First-principles data

DFT-r2SCAN run on Sn1 Th3 (Pm-3m) finished: specific surface energy of the easiest face in its most favourable termination = 1.05 J/m^2, work function of the most stable termination of the lowest-energy surface = 3.53 eV